Relaxed structures from a DFT study of gaseous SeCl(OtBu); name: (tert-butoxo)chloroselenium

They can include metastable forms and fragments. An ion may have rearranged or come apart. Learned potentials proposed many of the starting structures.

The neutral form of SeCl(OtBu) (4 C, 1 Cl, 9 H, 1 O and 1 Se atoms, singlet), relaxed in ωB97X-D3(BJ):
16
pbc="F F F"
Se 0.917 -0.911 2.383
Cl 1.931 0.891 3.027
C -1.533 0.568 -0.453
C -0.209 -0.057 -0.023
C 0.959 0.887 -0.293
C 0.001 -1.415 -0.689
O -0.394 -0.249 1.42
H -1.532 0.749 -1.539
H -1.689 1.527 0.064
H -2.371 -0.101 -0.208
H 1.03 1.086 -1.374
H 1.912 0.448 0.036
H 0.815 1.843 0.232
H 0.063 -1.297 -1.781
H 0.938 -1.88 -0.345
H -0.838 -2.09 -0.458

The cation of SeCl(OtBu) (4 C, 1 Cl, 9 H, 1 O and 1 Se atoms, charge +1, doublet), relaxed in ωB97X-D3(BJ):
16
pbc="F F F"
Se 0.565 1.224 -2.512
Cl 1.118 -0.68 -3.173
C -0.836 0.926 1.221
C -0.13 0.118 0.15
C -0.848 -1.172 -0.196
C 1.358 -0.036 0.399
O -0.296 1.058 -1.094
H -1.887 1.104 0.955
H -0.334 1.889 1.394
H -0.811 0.35 2.159
H -0.337 -1.738 -0.985
H -0.869 -1.799 0.708
H -1.888 -0.976 -0.494
H 1.843 0.941 0.543
H 1.488 -0.612 1.328
H 1.864 -0.595 -0.401

The anion of SeCl(OtBu) (4 C, 1 Cl, 9 H, 1 O and 1 Se atoms, charge -1, doublet), relaxed in ωB97X-D3(BJ):
16
pbc="F F F"
Se 1.084 -0.299 2.428
Cl 3.205 0.281 3.882
C -1.737 0.156 -0.582
C -0.309 -0.024 -0.054
C 0.553 1.182 -0.452
C 0.296 -1.319 -0.609
O -0.443 -0.097 1.366
H -1.75 0.225 -1.684
H -2.179 1.074 -0.163
H -2.362 -0.697 -0.273
H 0.612 1.281 -1.549
H 1.57 1.068 -0.048
H 0.12 2.105 -0.035
H 0.351 -1.289 -1.711
H 1.31 -1.465 -0.206
H -0.322 -2.181 -0.309
